Computed values

| Formula | System | Theory | Remark | Result |
|---|---|---|---|---|
| InGaZnO4 (amorphous, low density, 5.24 g/cm³) | In atom (bonded to 5 O; 3.90 Å from the defect) at an O vacancy holding two H (charge 0; as two H on metals; the missing O was bonded to 2 Ga and 2 Zn; nearest metals Ga at 1.8 Å, Zn at 2.1 Å, Ga at 2.7 Å, Zn at 2.7 Å and Zn at 3.6 Å) | r²SCAN | such values missed their lab check, which had only other elements; a learned potential made the glass; includes a lasting rearrangement of the glass | ¹¹⁵In C_Q 160 MHz; quadrupole asymmetry parameter η 0.52 |
| non-crystalline In–Ga–Zn oxide with [In]:[Ga]:[Zn] = 4:1:1 | In atom (bonded to 5 O; 2.75 Å from the defect) at an O vacancy holding one H (charge +1; as H on metal; the missing O was bonded to 4 In; nearest metals In at 2.0 Å, In at 2.1 Å, In at 2.2 Å, In at 2.8 Å and In at 3.7 Å) | HSE06 on r2SCAN geometries | such values missed their lab check, which had only other elements; a learned potential made the glass | ¹¹⁵In C_Q -290 MHz |
| a-In2O3 | In atom (bonded to 6 O; 3.96 Å from the defect) at an O vacancy (charge +2; the missing O was bonded to 3 In; nearest metals In at 2.5 Å, In at 2.7 Å, In at 2.8 Å, In at 2.9 Å and In at 3.6 Å) | r²SCAN | such values missed their lab check, which had only other elements; a learned potential made the glass | ¹¹⁵In C_Q 175 MHz; quadrupole asymmetry parameter η 0.24 |
| amorphous In-Ga-Zn oxide (In:Ga:Zn = 4:2:3) | In atom (bonded to 5 O; 3.13 Å from the defect) at interstitial H (charge -1; as H on metal; nearest metals Zn at 1.6 Å, In at 1.9 Å, In at 2.4 Å, In at 3.1 Å and In at 3.2 Å) | LAK on r2SCAN geometries | such values missed their lab check, which had only other elements; a learned potential made the glass; usually not the lowest form at this charge; includes a lasting rearrangement of the glass | ¹¹⁵In C_Q 136 MHz |